Calculated properties

Compound & Symmetry & Theory & SrGaSi–BaGaSi mixing energy (P$\bar{6}$m2 endmembers as reference) [meV per atom] \\
\hline
orthorhombic Ga$_{2}$SrBaSi$_{2}$ & Pmm2, #25 & RPA@r2SCAN & 9.030 \\